{"formula": "SiCl2(CH3)2 adsorbate on Cu(111)", "xc": "optB88-vdW//rev-vdW-DF2", "remark": "the same calculation in rev-vdW-DF2 missed its lab check", "adsorption energy ΔE_ads (exothermic negative) [eV]": -0.54, "E_f (vs. CH4(g), SiH4(g), HCl(g), H2(g)) [eV]": -2.03}
{"formula": "SiPh(OMe)3 adsorbed on β-Si3N4(0001) with 6.0 NH2 and 6.0 NH per nm²", "case": "coverage 0.67 per nm², intact", "xc": "ωB97M-V//r2SCAN+rVV10", "remark": "not checked against measurements", "adsorbate binding energy Eb (more negative = stronger binding) [eV]": -0.84}
{"formula": "NH2 on rutile TiO2(110) with a chlorinated surface of 2.6 terminal and 2.6 bridging Cl per nm²", "case": "adsorbed as the whole molecule, 0.87 per square nanometre", "xc": "HSE06-D3//r2SCAN+rVV10", "remark": "not checked against measurements; depends on the slab's thickness", "adsorbate binding energy Eb (more negative = stronger binding) [eV]": -1.48}
{"formula": "Si2H6(ads) on O-precovered Mo(110) with an O areal density of 10.7 × 10^14 cm⁻²", "case": "supercell area of 1.12 nm²", "xc": "RPBE//rev-vdW-DF2", "remark": "the same calculation in rev-vdW-DF2 missed its lab check on clean surfaces; the layer rearranges into a higher form than its reference, and a lower one may exist; an adsorbate has partly split; an adsorbed state may be short-lived; it may split as it lands; the layer has a lower arrangement that the search missed", "adsorption energy ΔE_ads (exothermic negative) [eV]": 0.31}
{"formula": "HfCp2Cl2 adsorbed on amorphous SiO2 with 2.1 OSiMe3 and 2.1 OH per nm²", "case": "adsorbed as the whole molecule, 0.69 per square nanometre", "xc": "RPBE-D3//r2SCAN+rVV10", "remark": "not checked against measurements; one small patch, and a learned potential made the glass; the surface is metastable, as it has a lower form", "adsorbate binding energy Eb (more negative = stronger binding) [eV]": -0.86}
{"formula": "HfF4 adsorbed on amorphous Si2N2O with 1.7 NH2, 3.4 OH and 3.4 NH per nm²", "case": "coverage 0.85 per nm², intact", "xc": "HSE06-D3//r2SCAN+rVV10", "remark": "not checked against measurements; one small patch, and a learned potential made the glass; the surface is metastable, as it has a lower form", "adsorbate binding energy Eb (more negative = stronger binding) [eV]": -1.85}
{"formula": "SiHCl3_ad on the Si termination of tetragonal MoSi2(112) already bearing O adatoms at an areal density of 12.1 nm⁻²", "case": "supercell area of 1.24 nm²", "xc": "optB88-vdW//rev-vdW-DF2", "remark": "the same calculation in rev-vdW-DF2 missed its lab check on clean surfaces; the surface itself rearranges; the layer has a lower arrangement that the search missed; may include a further rebuilding of the surface", "adsorption energy ΔE_ads (exothermic negative) [eV]": -0.66}
{"formula": "atomic H adsorbed on bare bixbyite Y2O3(111)", "case": "coverage of 0.52 nm⁻²", "xc": "HSE06-D3//r2SCAN+rVV10", "remark": "not checked against measurements", "adsorbate binding energy Eb (more negative = stronger binding) [eV]": -2.01, "Ead referenced to 0.5 H2 [eV]": 0.26}
{"formula": "AlCl3 adsorbed on Si0.5Ge0.5(100)-(2×1), with one Cl on each dimer atom", "case": "coverage 0.82 per nm², intact", "xc": "rev-vdW-DF2//r2SCAN+rVV10", "remark": "not checked against measurements; one random arrangement of the alloy; counts from the monomer, though the vapour can be largely dimers", "adsorbate binding energy Eb (more negative = stronger binding) [eV]": -0.55}
{"formula": "N/Ti-terminated TiN(100) with adsorbed C6H6", "xc": "optB88-vdW//rev-vdW-DF2", "remark": "the same calculation in rev-vdW-DF2 missed its lab check", "adsorption energy ΔE_ads (exothermic negative) [eV]": -0.77, "E_form using CH4 gas and H2 gas as references [eV]": 5.50}
{"formula": "MeOH adsorbed on hydroxylated α-Al2O3(0001), with 15.3 bridging OH per nm²", "case": "coverage 0.73 per nm², intact", "xc": "rev-vdW-DF2//r2SCAN+rVV10", "remark": "not checked against measurements", "adsorbate binding energy Eb (more negative = stronger binding) [eV]": -0.68}
{"formula": "NH3 adsorbed on amorphous HfO2 with 6.7 OH per nm²", "case": "coverage 0.84 per nm², intact", "xc": "rev-vdW-DF2//r2SCAN+rVV10", "remark": "not checked against measurements; one small patch, and a learned potential made the glass", "adsorbate binding energy Eb (more negative = stronger binding) [eV]": -0.93}